1. zinc blende AlAs: PBE+D3(BJ) calculated max. energy gap near E$_F$ 1.636 eV, calculated occupied-unoccupied gap 1.636 eV [experiment: band gap 2.15 eV (300 K)]